Computed values

Q: What does r²SCAN give for loellingite iron diarsenide?
A: The magnetic moment is 0.00 Bohr magnetons per atom.

Task: estimate the r²SCAN result for SrIr₂As₂ (I4/mmm).
Answer: magnetic moment 0.00 Bohr magnetons per atom

Task: estimate the vdW-DF3-opt2 result for strontium diiodide (SrI₂) (Pbcn).
Answer: magnetic moment 0.00 Bohr magnetons per atom

Task: estimate the PBE result for K₃LuV₂O₈ (P3̄m1).
Answer: magnetic moment 0.00 Bohr magnetons per atom

Q: What does PBE give for YNb₄N₅ (R3̄m)?
A: The magnetic moment is 0.00 Bohr magnetons per atom.

Task: estimate the r²SCAN result for Na5VO4F2 (P21).
Answer: magnetic moment 0.00 Bohr magnetons per atom

Q: What does PBE give for Mn2H (P-3m1)?
A: The magnetic moment is 0.00 Bohr magnetons per atom.

Q: What does r²SCAN give for CuAlGeS₄ (Imma)?
A: The magnetic moment is 0.00 Bohr magnetons per atom.

Q: What does HSE06 give for tungstia (WO₃) (P6mm)?
A: The magnetic moment is 0.00 Bohr magnetons per atom.

Q: What does r2SCAN+U give for V2OF3 (P21)?
A: The magnetic moment is 0.83 Bohr magnetons per atom.

Q: What does r²SCAN give for ScPd₂Au (Pmmn)?
A: The magnetic moment is 0.00 Bohr magnetons per atom.

Task: estimate the PBE result for Pr₂Co₂Al (C2/c) (remark: 4f moments left out).
Answer: magnetic moment 0.00 Bohr magnetons per atom